First-principles data

HSE06 hybrid DFT predicts that an interstitial copper atom (Cu(i)) in Si3N4 glass (remark: this method missed its lab check in oxides; a learned potential made the glass) has a standard deviation over sites of the vertical level above valence band (charge 0 to +1) of 0.59 eV, a standard deviation over sites of the vertical level above valence band (charge 0 to -1) of 0.54 eV and a standard deviation over sites of the vertical level above valence band (charge -1 to 0) of 0.40 eV.
HSE06 hybrid DFT predicts that Re on Ti's site in amorphous TiO2 (remark: this method missed its lab check; a learned potential made the glass) has a standard deviation over sites of the vertical level above valence band (charge +3 to +2) of 0.23 eV, a standard deviation over sites of the vertical level above valence band (charge +2 to +3) of 0.15 eV, a standard deviation over sites of the vertical level above valence band (charge +2 to +1) of 0.13 eV, a standard deviation over sites of the vertical level above valence band (charge +1 to +2) of 0.28 eV and a standard deviation over sites of the vertical level above valence band (charge 0 to +1) of 0.16 eV.
HSE06 hybrid DFT gives a native oxygen interstitial (O(i)) in aluminum-silicon-oxygen glass (25 at.% Al, 12.5 at.% Si and 62.5 at.% O) (remark: this method missed its lab check; a learned potential made the glass; HSE06 spreads holes too much in silica; only 3 of 6 sites gave a value) a standard deviation over sites of the vertical level above valence band (charge -2 to -1) of 0.14 eV.
HSE06 hybrid DFT gives an arsenic dopant on an oxygen site (AsO) in aluminum-oxygen glass (40 at.% Al and 60 at.% O) (remark: this method missed its lab check; a learned potential made the glass; often inside a band) a standard deviation over sites of the vertical level above valence band (charge +1 to 0) of 0.23 eV.
HSE06 hybrid DFT predicts that Ce on Hf's site in amorphous La2Hf2O7 (remark: this method missed its lab check; a learned potential made the glass; only 2 of 6 sites gave a value) has a standard deviation over sites of the vertical level above valence band (charge 0 to +1) of 0.11 eV.
HSE06 hybrid DFT gives a chromium dopant on a hafnium site (CrHf) in hafnium-oxygen glass (33.3 at.% Hf and 66.7 at.% O) (remark: this method missed its lab check; a learned potential made the glass) a standard deviation over sites of the vertical level above valence band (charge +2 to +1) of 0.67 eV, a standard deviation over sites of the vertical level above valence band (charge +1 to 0) of 0.36 eV, a standard deviation over sites of the vertical level above valence band (charge 0 to -1) of 0.70 eV, a standard deviation over sites of the vertical level above valence band (charge -1 to 0) of 0.17 eV, a standard deviation over sites of the vertical level above valence band (charge -1 to -2) of 0.36 eV and a standard deviation over sites of the vertical level above valence band (charge -2 to -1) of 0.35 eV.
HSE06 hybrid DFT predicts that V on Ta's site in amorphous Ta2O5 (remark: this method missed its lab check; a learned potential made the glass) has a standard deviation over sites of the vertical level above valence band (charge +1 to 0) of 0.20 eV, a standard deviation over sites of the vertical level above valence band (charge 0 to -1) of 0.39 eV, a standard deviation over sites of the vertical level above valence band (charge -1 to 0) of 0.11 eV, a standard deviation over sites of the vertical level above valence band (charge -1 to -2) of 0.26 eV, a standard deviation over sites of the vertical level above valence band (charge -2 to -1) of 0.10 eV and a standard deviation over sites of the vertical level above valence band (charge -3 to -2) of 0.24 eV.
HSE06 hybrid DFT gives a boron dopant on a silicon site (BSi) in hafnium-silicon-oxygen glass (16.7 at.% Hf, 16.7 at.% Si and 66.7 at.% O) (remark: this method missed its lab check; a learned potential made the glass) a standard deviation over sites of the vertical level above valence band (charge 0 to -1) of 0.47 eV.